We ran r2SCAN on an O atom (bonded to 2 Ga and 1 Zn; 2.67 Å from the defect) (the lower in coupling of 2 such) at an O vacancy (charge 0; the missing O was bonded to 3 Ga; nearest metals Ga at 1.6 Å, Ga at 1.7 Å, Ga at 2.4 Å, Zn at 3.0 Å and Zn at 3.4 Å) in a-GaZnO (Ga:Zn = 1:1) (remark: such values missed their lab check; a learned potential made the glass) and found that its C_Q(¹⁷O) is 5.93 MHz and its asymmetry η<sub>Q</sub> of the quadrupole coupling tensor is 0.81.
When Al-site Ir at the coincidence interface of IrAl(110) on O-terminated α-quartz SiO<sub>2</sub>(0001) (interface area per antisite atom 1.27 nm², commensurate at 10:6 surface cells, 0° twist, SiO<sub>2</sub> strains 1.4% / -0.6%) is calculated with RPBE (remark: not checked against measurements; an idealized interface, with no sites tried inside the SiO2; the partner has distorted), the segregation energy at the most stable site, relative to a substitutional site in bulk IrAl (negative = favorable segregation) is -0.70 eV.